The initial uptake of (2,4-dimethylpentadienyl)(ethylcyclopentadienyl)ruthenium after the inhibitor pyridine (100 Pa; a layer with a one-molecule gap in each cell wherever it stays) on bare TiN(100) versus amorphous SiO2 with 4.1 OH per nm² (precursor at 10 Pa) was studied in transition-state theory on r²SCAN+rVV10 (no better than guessing on published processes) (remark: this method missed its lab check on sticking probabilities; first steps on ideal surfaces, not a film's selectivity; one patch of a glass that a learned potential made; the limits are for a further step that takes 1 s or no time; the slab has a lower form; this approach missed its lab check on selectivity; uptake on SiO2 is rough; uptake on TiN(100) may be too low), where its lower end of the estimated range of log10 of the TiN(100) versus SiO2 uptake-rate ratio at 150 °C equals -71.8 and its upper limit of log10 of the uptake rate on TiN(100) over that on SiO2 at 150 °C equals -64.1.